* tetragonal CaOs2Si2 (space group I4/mmm): DFT (r2SCAN) density 9.33 g/cm³, energy above competing phases -55 meV/atom, cohesive energy 6.12 eV/atom, states at Fermi level 0.43 per eV per atom
* B2 ScMg (space group Pm-3m): DFT (r2SCAN) volume 23.3 Å³/atom
* LaCoIn5 (space group P4/mmm): PBEsol with the coupling to phonons Sommerfeld coefficient γ 7.31 mJ/(mol K²)
* Ta2Si (space group I4/mcm): DFT (r2SCAN) volume 16.0 Å³/atom
* LaYRu4B4 (space group F222): DFT (r2SCAN) formation energy -0.59 eV/atom
* trigonal Li6AgAlSn (space group P3m1), ISPIN = 1: DFT (r2SCAN) volume 16.7 Å³/atom
* LiNbO3-type FeGaO3 (space group R3c), transition: Néel: r2SCAN+U fit to orders, Monte Carlo Néel temperature by the fit to orders 424 K
* rhombohedral Y2S3 (space group R-3c): PET-OMAD, quasi-harmonic to first order (on a structure that the potential relaxed and DFT didn't) mean linear thermal expansion at 300 K by a learned potential 9.1 10⁻⁶/K, mean linear thermal expansion from 300 to 1000 K by a learned potential 9.8 10⁻⁶/K, mean Grüneisen parameter at 300 K by a learned potential 1.30, thermal expansion along a at 300 K by a learned potential 6.2 10⁻⁶/K, thermal expansion along b at 300 K by a learned potential 6.2 10⁻⁶/K, thermal expansion along c at 300 K by a learned potential 15.0 10⁻⁶/K
* Zn3Al2Te6 (space group R3): strained cells' stresses (r2SCAN+rVV10) longitudinal modulus, as AMSET was given it 68 GPa
* tetragonal ThTiBr8 (space group I-4): r2SCAN+rVV10 with independent particles and HSE06's gap electronic permittivity by independent particles 4.28, spread of the onset of absorption between polarisations 0.01 eV, limiting solar efficiency of a film 500 nm thick 10.0 %, absorption coefficient at 589 nm 0.00 per μm
* rhombohedral Sn3Bi2Sb6 (space group R-3m): r2SCAN+rVV10 formation energy 0.01 eV/atom
* Ba2(CN2)F2 (space group Fmm2): hybrid DFT (HSE06) computed least direct gap 4.36 eV
* tetragonal ZrTi3As2 (space group I4mm): DFT (r2SCAN) phonon-limited resistivity at 300 K along the best direction in r2SCAN 25.38 μΩ cm, ratio of the highest to the lowest resistivity by direction in r2SCAN 5.2, phonon-limited resistivity at 77 K by Ziman's formula in r2SCAN 4.16 μΩ cm, rise of the phonon-limited resistivity with temperature at 300 K in r2SCAN 0.383 % per K, Drude lifetime of the electrons at 300 K in r2SCAN 12.9 fs, plasma energy in r2SCAN 3.31 eV
* monoclinic SrN (space group C2/m): DFT (r2SCAN) volume 21.4 Å³/atom
* hexagonal BaO (space group P6_3/mmc): DFT (r2SCAN) volume 21.1 Å³/atom
* orthorhombic ZrNHCl2 (space group Pnma): r2SCAN+rVV10 density 3.13 g/cm³, cohesive energy 4.54 eV/atom
* orthorhombic CsZnH3 (space group Immm): G0W0 with spin-orbit coupling computed band gap 6.35 eV
* orthorhombic Cu2SiSeS2 (space group Imm2): DFT (r2SCAN) hole mass in the heaviest direction 14.007 mₑ, holes' distance to the next band at their edge 0.92 eV, mean mass of the heavier carrier 0.85 mₑ
* NaCaAu4 (space group F-43m): DFT (r2SCAN) phonon-limited resistivity at 300 K along the best direction in r2SCAN 15.73 μΩ cm, ratio of the highest to the lowest resistivity by direction in r2SCAN 1, phonon-limited resistivity at 77 K by Ziman's formula in r2SCAN 3.57 μΩ cm, rise of the phonon-limited resistivity with temperature at 300 K in r2SCAN 0.34 % per K, Drude lifetime of the electrons at 300 K 9.7 fs, plasma energy in r2SCAN 5.65 eV
* Li2MgGa2 (space group I41/amd): DFT (PBE) computed band gap 0.00 eV
* tetragonal NaAlGeO4 (space group I-4): DFT (r2SCAN) density 3.18 g/cm³, energy above competing phases 22 meV/atom, cohesive energy 5.26 eV/atom
* cubic La6TlIn (space group Fm-3m): r2SCAN+rVV10 largest atomic moment 0.20 μB, magnetisation 0.08 T, size of the spin polarisation at Fermi level 16 %
* rhombohedral K2SnGeBr6 (space group R3): r2SCAN+rVV10 computed band gap 1.80 eV
* tetragonal BaIn2Ga2 (space group I4/mmm): anisotropic Eliashberg theory in PBEsol superconducting temperature by anisotropic Eliashberg theory 0.0 K